First-principles data

As measured, NaBH4 (phase not stated) has a density of 1.07 g/cm³ (298 K, cubic crystals).
Task: estimate the DFT-r2SCAN result for NaBH4 (R3m).
Answer: crystal density 1.05 g/cm^3, decomposition energy (negative if stable) 19 meV atom⁻¹ and cohesive energy (E_coh) 3.13 eV/atom

Q: What does DFT-r2SCAN give for CoTiVS4 (Cm)?
A: The crystal density is 4.12 g/cm^3, the decomposition energy (negative if stable) is 41 meV atom⁻¹, the cohesive energy (E_coh) is 4.86 eV/atom and the DOS at the Fermi level is 0.16 per eV per atom.

Task: estimate the DFT-PBE result for magnesium titanium tantalum oxide (Mg2Ti3Ta2O13) (Pm) (spin polarisation off).
Answer: crystal density 5.14 g/cm^3 and cohesive energy (E_coh) 6.67 eV/atom

Q: What does r²SCAN+rVV10 give for CH9P2O2N (P1)?
A: The crystal density is 1.38 g/cm^3, the decomposition energy (negative if stable) is 167 meV atom⁻¹ and the cohesive energy (E_coh) is 3.59 eV/atom.

Measurements on AlO(OH) (diaspore, Pnma) find a density of 3.44 g/cm³ (298 K).
Task: estimate the r²SCAN+rVV10 result for AlO(OH) (Cmc21).
Answer: crystal density 3.15 g/cm^3, decomposition energy (negative if stable) 14 meV atom⁻¹ and cohesive energy (E_coh) 5.48 eV/atom

Q: What does r²SCAN+U give for sodium manganese oxide (NaMn3O4) (I-4)?
A: The crystal density is 4.19 g/cm^3 and the decomposition energy (negative if stable) is 135 meV atom⁻¹.

Task: estimate the r²SCAN+rVV10 result for Rb2PtS7 (P21/m).
Answer: crystal density 3.86 g/cm^3 and cohesive energy (E_coh) 3.46 eV/atom

Task: estimate the DFT-r2SCAN result for MnMoF6 (R-3).
Answer: crystal density 3.91 g/cm^3, decomposition energy (negative if stable) -47 meV atom⁻¹ and cohesive energy (E_coh) 4.55 eV/atom

Q: What does DFT-r2SCAN give for sodium tin arsenide (NaSnAs) (P63mc)?
A: The crystal density is 3.97 g/cm^3 and the cohesive energy (E_coh) is 2.78 eV/atom.

Experimentally, CdS (P63mc) has a density of 4.82 g/cm³ (hexagonal, 298 K).
Q: What does DFT-r2SCAN give for wurtzite CdS (P63mc)?
A: The crystal density is 4.72 g/cm^3 and the decomposition energy (negative if stable) is -416 meV atom⁻¹.

Q: What does DFT-PBE give for antiperovskite Ca3BiN (Pm-3m)?
A: The crystal density is 4.81 g/cm^3, the decomposition energy (negative if stable) is -215 meV atom⁻¹ and the cohesive energy (E_coh) is 3.73 eV/atom.

Q: What does r²SCAN+rVV10 give for cesium thorium fluoride (Cs2ThF6) (Fm-3m)?
A: The crystal density is 4.98 g/cm^3, the decomposition energy (negative if stable) is 188 meV atom⁻¹ and the cohesive energy (E_coh) is 5.20 eV/atom.

Q: What does r²SCAN+rVV10 give for PdICl (Pc)?
A: The crystal density is 5.54 g/cm^3, the decomposition energy (negative if stable) is 30 meV atom⁻¹ and the cohesive energy (E_coh) is 2.84 eV/atom.

Task: estimate the DFT-PBE result for cerium nickel silicide (Ce3Ni2Si8) (Cmmm).
Answer: crystal density 5.65 g/cm^3, decomposition energy (negative if stable) 42 meV atom⁻¹, cohesive energy (E_coh) 5.16 eV/atom and DOS at the Fermi level 1.25 per eV per atom

Task: estimate the r²SCAN+rVV10 result for the Nb-Co-Pt compound NbCo2Pt (P4/mmm).
Answer: crystal density 12.91 g/cm^3, decomposition energy (negative if stable) 70 meV atom⁻¹, cohesive energy (E_coh) 6.01 eV/atom and DOS at the Fermi level 0.28 per eV per atom

Task: estimate the DFT-r2SCAN result for silver nickel fluoride (Ag2NiF6) (P21/c).
Answer: crystal density 5.36 g/cm^3, decomposition energy (negative if stable) 23 meV atom⁻¹, cohesive energy (E_coh) 3.35 eV/atom and DOS at the Fermi level 0.15 per eV per atom